Compound	Symmetry	System	Functional	ΔE_sub [eV]
Mg1 O5 Zn4	Immm	substitutional Cd on the Zn site (site 1 of 2), 1 out of 20	DFT-r2SCAN	1.17